Calculated properties

According to r2SCAN+rVV10, a free-standing (0001) film of 8 cation layers cut from α (corundum, R-3c) Al2O3 (indexed on a 4.8 × 4.8 × 13.0 Å cell, with 1 × (O replaced by 2 Cl) on each face per 20 Å² cell) (remark: not checked against measurements) has a surface energy (mean of both faces, relative to the crystal and free HCl and H2O at 0 K) of 1.69 J/m^2, an energy relative to the bulk α (corundum, R-3c) phase and free HCl and H2O at 0 K of 257.4 meV per cation, a reaction energy relative to the bare film per O replaced by 2 Cl, consuming HCl and releasing H$_2$O (negative if favorable) of -0.563 eV, an absolute electrostatic potential energy difference between the vacuum regions on either side of the slab of 0.00 eV and an IE shift vs. bare film (from bulk E$_v$, avg. of both faces) of 3.28 eV.
At the LDA on r2SCAN+rVV10 geometries level, a substrate-free HfO$_2$ film 8 cation layers thick, cut parallel to the ($\bar{1}$01) plane of the monoclinic P21/c crystal (+3% in-plane biaxial strain, unpassivated) (remark: not checked against measurements) shows a surface energy (mean of both faces, relative to the equally strained crystal) of 1.47 J/m^2, an energy difference ΔE relative to the undeformed monoclinic (P21/c) bulk crystal of 535.0 meV per cation, a total energy of the uncleaved crystal at matching strain relative to that of undeformed monoclinic bulk (space group P21/c) of 112.8 meV per cation and an absolute electrostatic potential energy difference between the vacuum regions on either side of the slab of 0.00 eV.
At the r2SCAN+rVV10 level, a substrate-free Hf$_{0.5}$Zr$_{0.5}$O$_2$ film 12 cation layers thick, cut parallel to the (001) plane of the monoclinic P21/c crystal (Hf planes alternating with Zr planes, no capping or adsorbates) (remark: not checked against measurements) shows a surface energy (mean of both faces) of 1.93 J/m^2, an energy with respect to the bulk monoclinic (P21/c) phase of 267.8 meV per cation, a bulk energy of the parent phase with respect to monoclinic P21/c bulk of 0.4 meV per cation and an absolute electrostatic potential energy difference between the vacuum regions on either side of the slab of 0.29 eV.
According to optB88-vdW//rev-vdW-DF2, the (101) surface of WSi2 (I4/mmm) (outer planes as cut: Si/W/Si/Si at depths of 0.0/1.0/2.0/3.0 Å, axes: 3.2 × 3.2 × 7.9 Å) (remark: not checked against measurements) has a surface energy of 2.10 J/m^2.
According to PBEsol on r2SCAN+rVV10 geometries, a freestanding 6-cation-layer ($\bar{2}$01) slab cleaved from bulk C2/m β-Ga$_2$O$_3$ (Miller indices referred to a 12.2 × 3.0 × 5.8 Å cell, 2×1 surface cell, 1 NH$_3$ adsorbed per 45 Å² cell on each surface) (remark: not checked against measurements) has a surface energy (mean of both faces, relative to the crystal and free NH3 at 0 K) of 0.52 J/m^2, an energy relative to the bulk β (C2/m) phase and free NH3 at 0 K of 122.2 meV per cation and an adsorption energy per NH$_3$ relative to the bare film (negative if favorable) of -1.093 eV.
According to LDA on r2SCAN+rVV10 geometries, the 5-cation-layer unsupported (101) slab of anatase TiO$_2$ (space group I41/amd) (without adsorbed species) (remark: not checked against measurements) has a surface energy (mean of both faces) of 0.79 J/m^2 and an absolute electrostatic potential energy difference between the vacuum regions on either side of the slab of 0.01 eV.
At the HSE06 on r2SCAN+rVV10 geometries level, a free-standing (0001) film of 4 cation layers cut from layered hexagonal (P63/mmc) GaN (indexed on a 3.3 × 3.3 × 4.7 Å cell, bare) (remark: not checked against measurements) shows a surface energy (mean of both faces) of 0.32 J/m^2, an energy above the bulk wurtzite phase (P63mc) of 587.3 meV per cation, an energy of the crystal that it was cut from relative to the bulk wurtzite (P63mc) phase of 493.2 meV per cation and an absolute electrostatic potential energy difference between the vacuum regions on either side of the slab of 0.03 eV.
At the LDA on r2SCAN+rVV10 geometries level, a free-standing (100) film of 8 cation layers cut from tetragonal (P42/nmc) ZrO2 (indexed on a 3.6 × 3.6 × 5.2 Å cell, with 3 × (O replaced by NH) on each face per 37 Å² cell) (remark: not checked against measurements; it may have no barrier to the lower form; only metastable) shows a surface energy (mean of both faces, relative to the crystal and free NH3 and H2O at 0 K) of 2.84 J/m^2 and an E$_{form}$ referenced to monoclinic P21/c bulk and free molecular NH$_3$ and H$_2$O at 0 K of 883.1 meV per cation.
At the LDA on r2SCAN+rVV10 geometries level, an isolated slab of 7 cation layers cleaved from bulk rutile GeO$_2$ (P42/mnm) along the (001) plane (without adsorbed species) (remark: not checked against measurements) shows a surface energy (mean of both faces) of 2.55 J/m^2, an excess energy over the rutile-type (P42/mnm) bulk crystal of 880.8 meV per cation and an absolute electrostatic potential energy difference between the vacuum regions on either side of the slab of 0.00 eV.
At the LDA on rescaled PBEsol geometries level, the (11-26) surface of Ru (P63/mmc) (unreconstructed, vicinal to (0001)) (remark: not checked against measurements) shows a surface energy of 3.83 J/m^2.
According to r2SCAN+rVV10, an unsupported (111) thin film of fluorite-structured CeO$_2$ (Fm-3m) with 5 cation layers (1 H$_2$O adsorbed on each surface per 51 Å² cell) (remark: this method missed its lab check) has a surface energy (mean of both faces, relative to the crystal and free H2O at 0 K) of 0.83 J/m^2 and an adsorption energy per H$_2$O relative to the bare film (negative if favorable) of -0.709 eV.
At the rev-vdW-DF2 level, the AlIr (210) surface (No. 221) (outer planes as cut: Al/Ir/Al/Ir at depths of 0.0/0.7/1.3/2.0 Å) (remark: not checked against measurements) shows a surface energy (at mid-range chemical potentials) of 2.11 J/m^2, a surface energy (Al-poor limit) of 2.40 J/m^2 and a surface energy (Al-rich limit) of 1.81 J/m^2.
According to RPBE on rescaled PBEsol geometries, the (2 2 -1) surface of MoSi2 (C11b structure, unreconstructed, vicinal to (110), third lowest-energy edge termination in PBEsol at midway chemical potentials, whose least coordinated atom is Mo with 5 neighbours, with 1 fewer Si atom per period than the crystal and its terraces would have) (remark: not checked against measurements) has a surface energy (chemical potentials midway between the pure elements' limits) of 2.26 J/m^2.
According to LDA on r2SCAN+rVV10 geometries, a free-standing (10-10) film of 6 cation layers cut from wurtzite (P63mc) ZnO (2×1 cell, with 1 × (O replaced by 2 Cl) on each face per 34 Å² cell) (remark: not checked against measurements) has a surface energy (mean of both faces, relative to the crystal and free HCl and H2O at 0 K) of 0.03 J/m^2, an energy relative to the bulk wurtzite (P63mc) phase and free HCl and H2O at 0 K of 4.9 meV per cation, a reaction energy relative to the bare film per O replaced by 2 Cl, consuming HCl and releasing H$_2$O (negative if favorable) of -2.319 eV and an absolute electrostatic potential energy difference between the vacuum regions on either side of the slab of 0.01 eV.
According to r2SCAN+rVV10//rev-vdW-DF2, the (103) surface of Al3Ta (I4/mmm) (outer planes as cut: Al/Al/Al/Ta at depths of 0.0/0.6/1.1/1.7 Å, axes: 3.8 × 3.8 × 8.6 Å) (remark: not checked against measurements) has a surface energy (at mid-range chemical potentials) of 1.98 J/m^2.
At the PBEsol level, a (110)-oriented surface of CoSi$_2$ (cobalt disilicide) (CaF₂ structure, non-reconstructed, cut off-axis from (111), complete Si–Co–Si sandwich atop each terrace, step-edge termination of minimum PBEsol energy midway between the Si-rich and Co-rich limits, fewest neighbors on Co (6), no excess of either element) (remark: not checked against measurements) shows a surface energy of 2.00 J/m^2.
According to one-shot HSE06 on r2SCAN+rVV10 orbitals and geometries, a free-standing α-PbO$_2$-type (Pbcn) SnO$_2$(001) slab with 7 cation layers (4.7 x 5.7 x 5.2 Å reference cell for hkl, uncovered surfaces) (remark: not checked against measurements) has a surface energy (mean of both faces) of 1.61 J/m^2, an excess energy over the rutile-type (P42/mnm) bulk crystal of 449.4 meV per cation and an energy of the parent bulk crystal relative to bulk rutile (P42/mnm) of 59.5 meV per cation.
At the r2SCAN+rVV10 on rescaled PBEsol geometries level, a (113)-oriented surface of NiSi$_2$ (nickel disilicide) (CaF₂ structure, non-reconstructed, cut off-axis from (111), complete Si–Ni–Si sandwich atop each terrace, step-edge termination with the third lowest PBEsol energy midway between the Si-rich and Ni-rich limits, fewest neighbors on Ni (4), 1 fewer Si per edge repeat than bulk and terraces account for) (remark: not checked against measurements) shows a surface energy (chemical potentials midway between the pure elements' limits) of 1.86 J/m^2.
At the rev-vdW-DF2 level, a (101)-oriented surface of Mo$_5$Si$_3$ (pentamolybdenum trisilicide) (No. 140) (outer planes as cut: Mo/Mo/Si/Mo at depths of 0.0/0.7/1.1/1.3 Å, axes: 9.7 × 9.7 × 4.9 Å) (remark: not checked against measurements) shows a surface energy (at mid-range chemical potentials) of 2.80 J/m^2, a surface energy (Si-poor limit) of 2.78 J/m^2 and a surface energy (Si-rich limit) of 2.81 J/m^2.
According to optB88-vdW//rev-vdW-DF2, the Rh$_2$Si (011) surface (No. 62) (outer planes as cut: Si2/Si2/Rh2/Rh2 at depths of 0.0/1.0/1.1/2.1 Å, axes: 5.5 × 3.9 × 7.4 Å) (remark: not checked against measurements) has a surface energy (at mid-range chemical potentials) of 2.17 J/m^2.